Simulation summary

Ag3Fe3O4 [R-3m]; PET-OMat-S (machine-learned potential) (remark: not the ground state); elastic constant C44 1.21 GPa; Poisson's ratio (Hill average) 0.423
ordered Mg1.5Zn0.5GeO4 [R-3m]; GGA-PBEsol; volume 10.2 Å³/atom
BaGa2O4 [P21]; r²SCAN; hole mass (harmonic mean over directions) 1.536 m_e
HfTa2C3 [P-3m1]; MACE-MPA-0 (machine-learned potential); formation energy -0.55 eV/atom
GaKPH [P3m1]; r²SCAN; volume 19.9 Å³/atom
IrNaF6 [R-3]; optB88-vdW; density of states within about 0.2 eV of the Fermi level 0.921 states/eV per atom; spin polarisation near the Fermi level -100 %; largest spin moment on one atom 1.241 μB
ordered Rb0.5Cs0.5HgAs [P-3m1]; SevenNet-l3i5 (machine-learned potential); bulk modulus 23 GPa
RhMoHfTa [P4mm]; SCAN; density of states within about 0.2 eV of the Fermi level 0.460 states/eV per atom
AcSBr [P4/nmm]; r²SCAN; lowest optical phonon at the zone centre (negative if imaginary) 61.83 cm⁻¹; mean electronic relative permittivity 4.417; long-wavelength refractive index (mean over directions) 2.102; birefringence (extraordinary less ordinary index) -0.086
Cs3SO4Br [P-43m]; MS2; formation energy -1.81 eV/atom
ZnPd3Mg2 [P4/mmm]; GGA-PBEsol; volume 14.9 Å³/atom
MnPt [Pm-3m]; LDA (VWN) (remark: not the ground state); density of states within about 0.2 eV of the Fermi level 0.650 states/eV per atom; mean Fermi velocity 5.453 10⁵ m/s; spin polarisation near the Fermi level -39.36 %; largest spin moment on one atom 3.750 μB [lab value: MnPt (tetragonal, P4/mmm): ordered moment 4.3 μB (for Mn, 290 K)]